DFT results

Hf4BNO2 (space group #10) by DFT (PBEsol) → ρ 13.35 g/cm³, mean NN distance 2.259 Å, mean nearest-neighbour (NN) distance of boron for a coordination number of 6 2.244 Å, mean nearest-neighbour (NN) distance of nitrogen for a coordination number of 6 2.232 Å
GaVC2 (space group #160) by DFT (LDA) (remark: doubtful: it includes the strain energy of another functional's geometry) → ΔHf 0.46 eV/atom
L10 iron platinum (110), 9.5 Å thin film by MACE-MPA-0 (machine-learned potential) → E_surf 2.05 J m⁻²
Ga5Al2PAs6 (space group #8), tin atom occupying an aluminum lattice site (Sn_Al) (site 2 of 2), 1 of 6 replaced by r2SCAN+rVV10 (remark: doubtful) → M_tot per cell 0.375 μB, max. atomic spin moment ms 0.052 μB